BEEF-vdW gives Sc4Cu3 (R-3m) (on the lattice of Sc4Ir3) a density of states within about 0.2 eV of the Fermi energy of 1.032 states/eV per atom.
r2SCAN+rVV10 gives MgSn$_5$ (P$\bar{6}$m2) an enthalpy of formation of 0.11 eV per atom.